Simulation summary

Task: estimate the RPBE ΔSCF on r²SCAN+rVV10 geometries result for a surface Co atom (bonded to H and 9 Co, and to Si of the adsorbate; 0.1 Å above the adsorbate-free surface's top heavy atom; one of 3 alike) beside reacted SiH4 (split into SiH3 (on Co) and H (on Co)) on bare Co(0001) (coverage 1.19 per nm²) (remark: its lab check passed, but had no case like this; its calibration, in a metal, may not carry over; other products may be lower; about the mean of a spin-split line).
Answer: core-level Co 2p3/2 binding energy (from the Fermi level, calibrated to one measured line) 778.32 eV

Task: estimate the RPBE ΔSCF on r²SCAN+rVV10 geometries result for a surface Co atom (bonded to 7 Si, and to C of the adsorbate; 0.3 Å below the adsorbate-free surface's top heavy atom) beside reacted Co(CO)3(NO) (split into C2CoNO3 (on Co and Si) and CO (on Co)) on clean CoSi<sub>2</sub>(111) surface with Si–Co–Si trilayer termination (0.91 nm⁻² coverage) (remark: its lab check passed, but had no case like this; its calibration, in a metal, may not carry over; other products may be lower).
Answer: core-level Co 2p3/2 binding energy (from the Fermi level, calibrated to one measured line) 779.10 eV

Q: What does r²SCAN ΔSCF on r²SCAN+rVV10 geometries give for a Co atom (bonded to 10 C) of intact adsorbed CoCp2 on Ru(0001), with a quarter layer of O in hcp hollows (2×2) (coverage 0.99 per nm²) (remark: its lab check passed, but had no case like this; its calibration, in a metal, may not carry over; less sure for a transition metal in a compound)?
A: The core-level Co 2p3/2 binding energy (from the Fermi level, calibrated to one measured line) is 779.52 eV.

Q: What does RPBE ΔSCF on r²SCAN+rVV10 geometries give for a Co atom (bonded to 7 C, and to Cu of the surface) of intact adsorbed CoCp(CO)2 on Cu(111) (clean surface) (1.14 nm⁻² coverage) (remark: its lab check passed, but had no case like this; its calibration, in a metal, may not carry over; less sure for a transition metal in a compound)?
A: The core-level Co 2p3/2 binding energy (from the Fermi level, calibrated to one measured line) is 779.12 eV.